Calculated properties

PBEsol run on orthorhombic CaMgC3 in Pmn21 finished: atomic volume = 14.4 Å^3/atom
HISS run on cubic NaMoIn2F6 in Fm-3m finished: me* = 0.45 m_0